FeSe in R-3m, rhombohedral / r2SCAN / DOS near EF (about ±0.4 eV): 0.655 states/eV per atom / largest single-site spin moment (m_max): 3.089 Bohr magnetons
ordered PbS₀.₄Se₀.₆ in R-3m, rhombohedral, under uniaxial strain of +0.5% in the [11-20] direction / PBE / average volume per atom: 28.9 Å3/atom
AlO₄Ti₂ in Fd-3m, cubic, pressure: 6 GPa / GFN1-xTB (tight binding) / DOS near EF (about ±0.4 eV): 1.161 states/eV per atom
BCGa in P-6m2, hexagonal / r2SCAN / mass density: 4.719 g/cc / average distance from each atom to its closest neighbor: 1.961 Å / unit cell dimension a: 2.730 Å
Ga₂O₅Ti in C2/c, monoclinic, uniaxial strain ∥ [010]: +1.6%, transverse dimensions constant / revTPSS / calculated minimum direct energy gap: 2.538 eV
ordered GeS₀.₅Se₀.₅ in Amm2, orthorhombic / LDA (remark: without LO-TO splitting) / highest phonon wavenumber at q = 0 (without LO–TO splitting): 279 cm-1
YAlO3 in R32 / GW (G0W0@PBE) / calculated Eg: 5.97 eV
Al₂Ge₃Li₂O₁₂Si in P1, triclinic, under uniaxial strain of +1.6% in the [100] direction / PBE / electron effective mass: 0.44 mₑ
LuGaGe in P-6m2 / MACE-MPA-0 (machine-learned potential) / lowest zone-center optical phonon frequency (negative if imaginary): -72.39 cm-1
AgPS3 in C2/m / HSE06 / calculated minimum direct energy gap: 2.744 eV
CuGaF4 in Cmmm / PBE (remark: doubtful) / DOS near EF (about ±0.2 eV): 0.224 states/eV per atom
CNV₈ in P4/mmm, tetragonal / LDA (remark: doubtful: it includes the strain energy of another functional's geometry) / enthalpy of formation: -0.33 eV atom⁻¹